{"compound": "amorphous SiO2 with 4.1 OH/nm²", "system": "reaction O-[C3H9Si]* + TiI4 → O-TiI3* + [C3H9Si]I at a full inhibitor layer of (dimethylamino)trimethylsilane (bound by SiMe3(NMe2) + H* → SiC3H9* + C2H7N; 2.8 per nm²), less one molecule per cell,, 1.45 nm² cell", "method": "optB88-vdW//r²SCAN+rVV10", "remark": "not checked against measurements; one patch of a glass that a learned potential made; the slab has a lower form", "apparent activation energy relative to the separated reactants [eV]": 1.44, "activation energy Ea referenced to the adsorbed state [eV]": 2.21, "reaction energy to the adsorbed products, relative to the separated reactants [eV]": -0.16, "reaction energy from the separated reactants to the separated products [eV]": 0.07}
{"compound": "amorphous HfO2 with 6.7 OH/nm²", "system": "reaction O-H* + Hf(OtBu)4 → O-Hf(OtBu)3* + tBuOH (Hf(OtBu)4 = tetrakis(tert-butoxo)hafnium) at a full inhibitor layer of (dimethylamino)trimethylsilane (bound by SiMe3(NMe2) + H* → SiC3H9* + C2H7N; 2.5 per nm²), 1.19 nm² cell, gas at 10 Pa", "method": "transition-state theory on rev-vdW-DF2//r²SCAN+rVV10", "remark": "not checked against measurements; a surface atom is drawn up, over an unknown barrier; an unconfirmed saddle; crowded by its periodic images; one patch of a glass that a learned potential made; the top may be a constrained point on the way into the layer; with estimated vibrations", "log10[k(250 °C)/s⁻¹] for the adsorbed precursor state reacting": -3.8}
{"compound": "Ru(0001), with a full layer of H in fcc hollows", "system": "reaction Ru(tmm)(CO)3 → C7H5O3Ru* + H* (by C-H scission; Ru(tmm)(CO)3 = tricarbonyl(trimethylenemethane)ruthenium), 1.01 nm² cell", "method": "r²SCAN+rVV10", "remark": "not checked against measurements", "reaction energy to the adsorbed products, relative to the separated reactants [eV]": 1.18}
{"compound": "bare Cu(111)", "system": "reaction HfCp2Me2 → HfC11H13* + CH3* (HfCp2Me2 = bis(cyclopentadienyl)dimethylhafnium) at a full inhibitor layer of acetic acid (bound by AcOH → C2H3O2* + ½ H2; 6.7 per nm²), less one molecule per cell,, 1.48 nm² cell, gas at 10 Pa", "method": "transition-state theory on rev-vdW-DF2//r²SCAN+rVV10", "remark": "not checked against measurements; an unconfirmed saddle; the inhibitors move aside, over an unknown barrier; with estimated vibrations", "log10[k(250 °C)/s⁻¹] for the adsorbed precursor state reacting": -6.4}
{"compound": "bare (100) face of TiN", "system": "reaction MoO2Cl2 → MoO2Cl* + Cl* at a full inhibitor layer of CF3C2H4SH (bound by CF3C2H4SH → C3H4SF3* + ½ H2; 5.6 per nm²), 1.78 nm² cell, gas at 10 Pa", "method": "transition-state theory on r²SCAN+rVV10", "remark": "not checked against measurements; from a constrained structure, not a true saddle; its electronic state is in doubt; the top may be a constrained point on the way into the layer; with estimated vibrations", "log10 of the prefactor of the reaction from the adsorbed state in s⁻¹ at 400 °C": 10.9, "log10[k(400 °C)/s⁻¹] for the adsorbed precursor state reacting": -15.2}
{"compound": "clean (110) surface of tungsten", "system": "reaction C3H7O* → C3H6O + H* at a full inhibitor layer of isopropanol (bound by iPrOH → C3H7O* + ½ H2; 4.0 per nm²), 1.48 nm² cell", "method": "transition-state theory on optB88-vdW//r²SCAN+rVV10", "remark": "r2SCAN+rVV10 missed its lab check on layers' densities and losses; the loss may only thin the layer; with estimated vibrations", "log10 of the site-normalized net reaction rate in s⁻¹ at 150 °C, with competing channels neglected": -1.2, "log10 of the site-normalized net reaction rate in s⁻¹ at 250 °C, with competing channels neglected": 2.2, "log10 of the site-normalized net reaction rate in s⁻¹ at 350 °C, with competing channels neglected": 4.5, "log10 of the site-normalized net reaction rate in s⁻¹ at 450 °C, with competing channels neglected": 5.9}
{"compound": "amorphous Al2O3 with 7.2 OH/nm²", "system": "reaction [C5H7O2]* + WCl5 → Cl* + [C5H7O2]WCl4* at a full inhibitor layer of acetylacetone (enol) (bound by Hacac + OH* → C5H7O2* + H2O; 3.6 per nm²), less one molecule per cell,, 1.11 nm² cell, gas at 10 Pa", "method": "transition-state theory on r²SCAN+rVV10", "remark": "not checked against measurements; a surface atom is drawn up, over an unknown barrier; from a constrained structure, not a true saddle; includes a rearrangement of the surface; one patch of a glass that a learned potential made; the product can fall back, so it assumes a further step that takes 1 s; the slab has a lower form; with estimated vibrations", "log10 of the site-normalized net reaction rate in s⁻¹ at 250 °C, with competing channels neglected": -0.4, "log10 of the site-normalized net reaction rate in s⁻¹ at 400 °C, with competing channels neglected": -3.5, "log10 of the site-normalized net reaction rate in s⁻¹ at 550 °C, with competing channels neglected": -5.4}
{"compound": "clean (110) surface of molybdenum", "system": "reaction Si(OH)(OtBu)3 → Si(OtBu)3* + OH* (Si(OH)(OtBu)3 = tris(tert-butoxy)(hydroxy)silane) at a full inhibitor layer of aniline (bound by aniline → C6H6N* + ½ H2; 2.6 per nm²), less one molecule per cell,, 1.54 nm² cell, gas at 10 Pa", "method": "transition-state theory on r²SCAN+rVV10", "remark": "not checked against measurements; from a constrained structure, not a true saddle; with estimated vibrations", "log10 of the prefactor of the reaction from the adsorbed state in s⁻¹ at 250 °C": 12.2, "log10[k(250 °C)/s⁻¹] for the adsorbed precursor state reacting": -3.4}
{"compound": "bare Co(0001)", "system": "reaction [C4H10O3P]* + HfCl4 → Cl* + [C4H10O3P]HfCl3* at a full inhibitor layer of butylphosphonic acid (bound by BuPO3H2 → PC4H10O3* + ½ H2; 5.4 per nm²), less one molecule per cell,, 1.47 nm² cell", "method": "rev-vdW-DF2//r²SCAN+rVV10", "remark": "not checked against measurements; the top may be a constrained point on the way into the layer", "apparent activation energy relative to the separated reactants [eV]": 0.33}
{"compound": "model native oxide of W: a-WO3, 4.1 OH nm⁻²", "system": "reaction C4H10O3P* + H2O → BuPO3H2 + OH* at a full inhibitor layer of butylphosphonic acid (bound by BuPO3H2 + OH* → PC4H10O3* + H2O; 1.4 per nm²), 1.46 nm² cell", "method": "rev-vdW-DF2//r²SCAN+rVV10", "remark": "r2SCAN+rVV10 missed its lab check on layers' densities and losses; an approximate top, which may be no true saddle; an unconfirmed saddle; one patch of a glass that a learned potential made", "activation energy Ea referenced to the adsorbed state [eV]": 1.85, "apparent activation energy relative to the separated reactants [eV]": 1.26}